Simulation summary

isolated Mo adatom on Rh(111) covered with 0.25 ML of N; PBEsol (remark: the added element's arrangement is assumed); d(ad–N), shortest, most stable site 1.76 Å; vertical distance above the outermost atom of the clean surface, at the minimum-energy site 0.93 Å; Bader charge in the ground-state adsorption site 1.29 e; absolute Hirshfeld spin moment of the adatom at its most stable site 0.00 μ_B
m-ZrO2, yttrium-on-zirconium substitution adjacent to a chlorine-on-oxygen substitution, charge -1, spin 1/2, on the O site with 3 Zr at a mean 2.09 Å, about C1 symmetry, nucleus: Y with 6 O at 2.16 to 2.35 Å and 1 Cl at 2.67 Å, part of the defect, 3.65 Å from the atom with the most spin; HSE06 (remark: hardly checked against measurements for such a metal; the isotropic part lacks core polarization); ⁸⁹Y hyperfine A-tensor eigenvalue of smallest magnitude 0.22 MHz; intermediate-magnitude principal component of A(⁸⁹Y) 0.32 MHz; largest-magnitude principal component of A(⁸⁹Y) 0.45 MHz
diamond-cubic Ge, substitutional nitrogen adjacent to substitutional nitrogen, at the measured lattice, charge 0, D3d symmetry, local vibrational mode: the 3rd highest of 3; r2SCAN (remark: the cell may be too small); fraction of the mode's kinetic energy on a Ge atom 1.95 Å from the defect's N atom (5th largest fraction among 6 such atoms) 0.06; fraction of the mode's kinetic energy on a Ge atom 1.95 Å from the defect's N atom (6th largest fraction among 6 such atoms) 0.06; displacement angle θ relative to ⟨111⟩ (one N of the two in the defect) 0 deg
Hf0.5Zr0.5O2 + 3.12 at.% Sc + 3.12 at.% P (cation basis), orthorhombic Pbca, antipolar, stress-free, Hf15Zr15ScPO64 SQS supercell, one configuration; PBEsol (remark: not checked against measurements); smallest pseudocubic lattice constant 5.004 Å; middle pseudocubic lattice parameter 5.073 Å; longest pseudocubic lattice parameter 5.243 Å